La2CuSbSe4S (Pnma)
functional: r2SCAN+rVV10
theoretical minimum vertical gap between the valence and conduction bands: 0.65 eV